DFT results

| compound | system | functional | remark | result |
|---|---|---|---|---|
| Ru(EtCp)2 adsorbed on bare In0.5Ga0.5As(110) | coverage 0.51 per nm², intact | ωB97M-V//r2SCAN+rVV10 | the same calculation in r2SCAN+rVV10 missed its lab check; the alloy is an ordered stand-in | energy of adsorption, negative when adsorption is favorable -1.12 eV |
| adsorbed O3 on Ir(211) bearing 1.6 preadsorbed 1,1,1,5,5,5-hexafluoroacetylacetonate (hfac) groups per nm² | 1.82 nm² cell, hfac: hexafluoroacetylacetonate | r2SCAN+rVV10//rev-vdW-DF2 | the same calculation in rev-vdW-DF2 missed its lab check on clean surfaces; an adsorbed state may be short-lived; only a state on top of the layer, and a chemisorbed one may have been missed; it may split as it lands | Ead (negative = bound) -0.27 eV |
| SiMe3(NMe2) adsorbed on GaAs(100)-(2×2), ending in As dimers with one H each | adsorbed as the whole molecule, 0.78 per square nanometre | rev-vdW-DF2//r2SCAN+rVV10 | not checked against measurements; at best metastable, as a reacted form is lower in r2SCAN+rVV10 | energy of adsorption, negative when adsorption is favorable -0.58 eV |
| SiH2I2 on the Ni-terminated (100) surface of δ-Ni2Si (axes b < a < c) bearing 13.4 Si atoms per nm² | surface cell area 1.05 nm² | RPBE//rev-vdW-DF2 | the same calculation in rev-vdW-DF2 missed its lab check on clean surfaces | Ead (negative = bound) 0.29 eV |
| CH2CCH2* on Si-terminated NiSi2(111) precovered with 2.6 Si*/nm² | surface cell area 1.15 nm² | optB88-vdW//rev-vdW-DF2 | the same calculation in rev-vdW-DF2 missed its lab check on clean surfaces; the surface itself rearranges | Ead (negative = bound) -1.94 eV; ΔΔE_ads vs. clean surface (positive = weaker binding) 0.05 eV |
| MoF5 adsorbed on the Cl-precovered (6.5 nm⁻²), Si-terminated (112) surface of tetragonal MoSi2 | surface cell area 1.24 nm² | RPBE//rev-vdW-DF2 | the same calculation in rev-vdW-DF2 missed its lab check on clean surfaces; the surface itself rearranges; the layer rearranges into a higher form than its reference, and a lower one may exist; may include a further rebuilding of the surface | Ead (negative = bound) -0.06 eV |
| C6H6 adsorbed on Rh(100) | - | r2SCAN+rVV10//rev-vdW-DF2 | the same calculation in rev-vdW-DF2 missed its lab check | Ead (negative = bound) -3.36 eV; formation energy referenced to gas-phase CH4 and H2 3.91 eV |
| Ti(N(CH3)2)2Cl2 adsorbed on Al-terminated γ-TiAl(110) precovered with 3.7 N(CH3)2 per nm² | surface cell area 1.37 nm² | optB88-vdW//rev-vdW-DF2 | the same calculation in rev-vdW-DF2 missed its lab check on clean surfaces | Ead (negative = bound) -0.84 eV |
| BF3 adsorption on clean P4_2/mnm SnO2(110) | adsorbed as the whole molecule, 0.78 per square nanometre | ωB97M-V//r2SCAN+rVV10 | not checked against measurements; depends on the slab's thickness; at best metastable, as a reacted form is lower in r2SCAN+rVV10 | energy of adsorption, negative when adsorption is favorable -1.05 eV |
| pyridine adsorbed on α-cristobalite SiO2(101) with 4.9 Cl per nm² | adsorbed as the whole molecule, 0.61 per square nanometre | RPBE-D3//r2SCAN+rVV10 | not checked against measurements | energy of adsorption, negative when adsorption is favorable -0.33 eV |
| adsorbed I atom on the Si-terminated TaSi2(10-12) surface precovered with 17.7 Ta atoms/nm² | surface cell area 1.53 nm² | RPBE//rev-vdW-DF2 | the same calculation in rev-vdW-DF2 missed its lab check on clean surfaces; the surface itself rearranges; the layer has a lower arrangement that the search missed | Ead (negative = bound) -3.77 eV |
| Si2Cl6 on fluorinated cubic bixbyite In2O3(111) with F_br at 3.4 nm⁻² | adsorbed as the whole molecule, 0.56 per square nanometre | r2SCAN+rVV10 | not checked against measurements; at best metastable, as a reacted form is lower in r2SCAN+rVV10; a bond of the surface opens | energy of adsorption, negative when adsorption is favorable -1.46 eV |